Calculated properties

## LaMgNi₂Ga₂ (No. 164)
PET-OMat-S (machine-learned potential) results
elastic constant C44: 36.03 GPa
Poisson's ratio (Hill average): 0.304
longitudinal speed of sound in a polycrystal: 4.502 km/s
transverse speed of sound in a polycrystal: 2.388 km/s
elastic Debye temperature: 301.6 K